Calculated properties

2H-WSe2 in P63/mmc, Ge substituting for W, 1 in 18 / HSE06+D3(BJ) / calculated HOMO-LUMO gap 0.455 eV / net spin magnetization integrated over the cell 2 Bohr magnetons / highest spin magnetic moment among all atomic sites 0.204 Bohr magnetons
chalcopyrite-type zinc germanium diphosphide, point defect Nb_Zn, 1 in 8 / DD-RSH-CAM / calculated HOMO-LUMO gap 0.000 eV / highest spin magnetic moment among all atomic sites 0.848 Bohr magnetons